A neutral O vacancy in Sr3Sc2O6 (I4/mmm) (O-rich) was studied in r2SCAN, where its formation energy equals 6.2 eV.